DFT results

With r²SCAN, we obtain for La4Cu2In5 intermetallic (P2/m) an interband ε2 (0.5 eV) of 73, an interband ε2 (0.75 eV) of 47, an interband ε2 (1 eV) of 31, an interband ε2 (1.25 eV) of 25, an interband ε2 (1.5 eV) of 25 and an interband ε2 (2 eV) of 18.
With r2SCAN+rVV10, we obtain for erbium cobalt bromide (Er6CoBr10) (P-1) an elastic constant (C44) of 15.8 GPa, an elastic constant (C55) of 14.3 GPa, an elastic constant (C66) of 14.7 GPa, an elastic constant (C14) of 0.8 GPa, an elastic constant (C15) of 0.1 GPa and an elastic constant (C16) of -1.3 GPa.